GGA-PBEsol run on Pd3 V1, thin film exposing the (111) face, about 11 Å thick, with nickel in place of the outermost palladium finished: density of states within about 0.2 eV of the Fermi level = 1.051 states/eV per atom, spin polarisation near the Fermi level = 62.90 %, largest spin moment on one atom = 1.637 μB
PET-OMat-S (machine-learned potential) run on Fe1 N1 Zr3 (Cmcm), (110) surface plane, 9.3 Å thick layer finished: surface energy = 1.7 J/m²
r²SCAN run on Al2 Pt8 Rh1 (C2/m), (001) surface plane, 17.7 Å thick layer finished: surface energy = 1.9 J/m²
r2SCAN+rVV10 run on O2 Sc1 Y1 (R3̄m), neutral oxygen self-interstitial, 28-atom cell, μ_i = μ_i(pure element) finished: defect formation energy = -6.4 eV
HSE12s run on Al1 Ca1 Cu2 (R3m), (112̄0) surface plane, 10.4 Å thick layer finished: computed band gap = 0.0 eV
HSE06 run on D019 Fe₃Ge (P6₃/mmc), lead atom occupying a germanium lattice site, 1 out of 6 (remark: doubtful: the cells may differ in a second way, such as a distortion that only some of them made, so their differences needn't come from the stated change) finished: substitution energy = 1.6 eV
r²SCAN run on Ag2 Au1 F6 Ga1 (C2/m), (010) surface plane, 8.5 Å thick layer finished: computed band gap = 1.9 eV
GGA-PBEsol run on Hf1 Ni2 Si2 (I4/mmm), (100) surface plane, 5.6 Å thick layer finished: computed band gap = 0.0 eV
r2SCAN+rVV10 run on Bi2 Ga1 In1 (I4̄2d), (110) surface plane, 9.2 Å thick layer finished: computed band gap = 0.4 eV
MACE-MPA-0 (machine-learned potential) run on Cl4 Cr1 Rb2 (I4/mmm) finished: energy of formation = -1.7 eV per atom
SG4 run on Al16 Ga2 Ir3 Rh15 (C2/m), two dopants in close proximity finished: density of states within about 0.4 eV of the Fermi level = 0.357 states/eV per atom
OFR2 run on Ag2In (Cmcm), (001) surface, 12.0 Å film finished: work function = 4.2 eV